CuHgZnGaTe₄ (space group I4̄), temperature: 300
functional: r2SCAN meta-GGA
c-axis κ_lat at 300 K from first-principles Boltzmann transport (r²SCAN): 2.35 W/m·K